First-principles data

hexagonal BaF6LuRb (P-6) by PBEsol → formation energy -3.69 eV per atom
tetragonal Fe2KS4 (I4/m) by r2SCAN+rVV10 → maximum magnetic moment on an individual atom 2.81 Bohr magnetons, spontaneous magnetization 0.00 T, absolute spin polarisation at the Fermi level 0.0 %, energy gain of the FM state over the most stable alternative spin configuration -304 meV per magnetic atom
tetragonal Ag3Al2ITe4 (I-4m2) by DD-RSH-CAM with spin-orbit coupling → computed DD-RSH-CAM direct–fundamental gap difference E_g,dir − E_g 0.00 eV
tetragonal B2Ir5Sc2Ti (P4/mbm) by r2SCAN → ρ_calc 13.67 g cm⁻³, formation energy with respect to competing phases -30 meV per atom, cohesive energy of the solid 7.05 eV per atom, density of states at the Fermi level 0.24 per eV per atom